GGA-PBEsol gives a neutral Pb interstitial in Pb6SSe4Te [P1] (36-atom cell, from the pure elements) (remark: doubtful: it relaxed to a cell whose proportions differ from the given one's by over 8%) a defect formation energy of 2.19 eV.
optB88-vdW+U gives Mn$_4$Be$_3$Si$_3$O$_{12}$S [P$\bar{4}$3n, cubic] (remark: not the ground state) a calculated band gap of 3.24 eV.
MS1 predicts that SnPbTeS [Pmmm, orthorhombic] has a calculated band gap of 0.00 eV.
r²SCAN predicts that Ag$_4$YLa$_5$ (110) [P4/mmm, tetragonal] (10.6 Å film) has a density of states within about 0.2 eV of the Fermi level of 1.153 states/eV per atom.
PBEsol+DMFT predicts that a Cd atom occupying a Ti lattice site (CdTi) in AgTi$_2$ [I4/mmm, tetragonal] (25% Cd) has a largest lasting moment of a d shell in the paramagnet of 0.388 μB and a largest instantaneous moment of a d shell of 1.763 μB.
HSE gives Sn$_2$BaTe$_3$ (010) [C2/c, monoclinic] (9.9 Å film) a calculated smallest direct gap of 1.315 eV.
GGA-PBEsol predicts that a neutral Co vacancy (VCo) in Co$_2$RaF$_6$ [P$\bar{3}$1m, trigonal] (27-atom cell, from the pure elements) has a defect formation energy of 0.18 eV.
HSE predicts that Al$_2$Cu$_3$Au (001) [I4$_1$/amd, tetragonal] (5.7 Å film) (remark: doubtful) has a work function of 4.48 eV.
HSE03 predicts that a (10$\bar{1}$0) thin film of PtCo (about 9 Å thick, with Ni for the outermost Pt) has a density of states within about 0.2 eV of the Fermi level of 0.328 states/eV per atom, a spin polarisation near the Fermi level of -18.14 % and a largest spin moment on one atom of 2.272 μB.
GGA-PBEsol gives the (010) surface of Mg3HfTi2N6 [C2/m] (4.6 Å film) an electron affinity of 4.08 eV.
LDA predicts that a free-standing 2D crystal of Nb$_2$NiS$_6$ [C2/m, monoclinic] (1 layer) has a cleavage energy of 0.35 J/m2.
r2SCAN+D4 gives a neutral As vacancy (site 7 of 8) in Ga3AlAs4 [R3m] (48-atom cell, from the pure elements) (remark: doubtful: it includes the strain energy of another functional's geometry) a defect formation energy of 3.91 eV.
r²SCAN predicts that an Au atom occupying a Co lattice site (AuCo) (site 3 of 3) in Al$_2$CoRu [P4mm, tetragonal] (1 in 12) has a lattice constant a of 2.934 Å, a lattice constant c of 17.45 Å, a mean distance from the doped site to its 8 nearest neighbours of 2.625 Å and a change in volume per atom of 1.476 %.
SevenNet-0 (machine-learned potential) gives Sn$_2$AuNi$_2$ (11$\bar{2}$0) [P3m1, trigonal] (8.5 Å film) a surface energy of 0.73 J/m2.
MACE-MPA-0 (machine-learned potential) predicts that La$_2$SrP [R3m, rhombohedral] has a lowest optical phonon at the zone centre (negative if imaginary) of 27.62 cm⁻¹.
MS0 gives Ca$_2$SrBaSb$_2$O [I4mm, tetragonal] (remark: doubtful: it includes the strain energy of another functional's geometry) an energy of formation of -1.74 eV/atom.
HISS+SOC predicts that Sr$_5$O$_4$ (001) [I4/m, tetragonal] (10.4 Å film) has a calculated smallest direct gap of 0.790 eV.
r2SCAN+rVV10 gives Pd4Cu5 [I4/mmm] a volume of 13.0 Å³/atom.
HSE gives a P atom occupying an O lattice site (P$_\text{O}$) (2-fold site) in α-V$_2$O$_5$ (1 in 20) (remark: doubtful) a calculated widest gap near the Fermi level of 0.750 eV. Experiment gives undoped V2O5 (Pmmn) a band gap of 2.24 eV (single crystal).
MACE-MPA-0 (machine-learned potential) gives Hg$_4$Pt$_4$Zr [I4/mmm, tetragonal] an elastic constant C44 of 15.16 GPa, a highest zone-centre vibration of the computed cell of 166.6 cm⁻¹, a Poisson's ratio (Hill average) of 0.433, a longitudinal speed of sound in a polycrystal of 3.147 km/s, a transverse speed of sound in a polycrystal of 1.079 km/s and an elastic Debye temperature of 138.3 K.
HSE gives Hf6HgPb2 [P-62m] a calculated band gap of 0.00 eV.
r2SCAN+rVV10 gives the (11-20) surface of Ca2MgS3 [P-3m1] (9.7 Å film) an ionization energy of 4.67 eV.
r²SCAN gives PtBaN [P4$_2$/mmc, tetragonal] a lattice constant a of 3.855 Å and a lattice constant c of 8.486 Å.
r2SCAN+D4+SOC gives SrLiP [P$\bar{6}$m2, hexagonal] a calculated band gap of 1.16 eV.
HSE12 predicts that CdSr$_2$Sb$_2$ [Cmc2$_1$, orthorhombic] has a calculated smallest direct gap of 1.450 eV.
SevenNet-l3i5 (machine-learned potential) predicts that Mn substituting for Ni in LaNi2Ag3 [P6/mmm] (1 in 12) has a substitution energy of 0.50 eV.
LDA gives the (110) surface of Hf2Pt2GaBi [I-42d] (6.7 Å film) (remark: doubtful: it includes the strain energy of another functional's geometry) a surface energy of 1.82 J/m2.
LDA gives a neutral interstitial N atom (N$_\text{i}$) in Nb$_2$Ta$_4$HfC$_7$ [C2/m, monoclinic] (28-atom cell, from the pure elements) (remark: doubtful: it includes the strain energy of another functional's geometry) a defect formation energy of 2.15 eV.
GGA-PBEsol gives Al$_2$V$_5$ (001) [C2/m, monoclinic] (19.9 Å film) a work function of 3.70 eV.
HSE gives Re substituting for Mn in Cs2LiMnO4 [Cmc21] (1 in 4) a lattice constant a of 5.936 Å, a lattice constant b of 12.48 Å, a lattice constant c of 8.320 Å, a mean distance from the doped site to its 4 nearest neighbours of 1.806 Å and a change in volume per atom of 2.059 %.
GGA-PBEsol predicts that Bi$_8$Mg$_4$Eu$_3$Sr [Amm2, orthorhombic] has an energy of formation of -0.63 eV/atom.
GGA-PBEsol gives NaO [P-6m2] a shear modulus (Hill average) of 21.99 GPa, a Young's modulus (Hill average) of 57.12 GPa, an elastic constant C11 of 101.7 GPa, an elastic constant C12 of 55.15 GPa, an elastic constant C13 of 6.83 GPa and an elastic constant C33 of 94.99 GPa.